DFT results

DFT-PBEsol gives chromium(III) sulfide (Cr₂S₃) (R3̄) an enthalpy of formation of -0.77 eV per atom. When Cr2S3 (phase not stated) is measured, the formation enthalpy is -432.3 kJ/mol, or -0.8961 eV/atom (298.15 K).
DFT-PBEsol gives a two-dimensional (2D) nanosheet of titanium trifluoride (TiF₃) an enthalpy of formation of -3.17 eV per atom.